Computed values

r²SCAN+rVV10 gives trigonal Tl2SnTe2 (space group P-3m1) a volume per atom of 34 Å³ per atom.

GGA-PBE gives Pb3IF5 (space group Cmcm) a net magnetic moment μ of 0.0 μ_B/atom.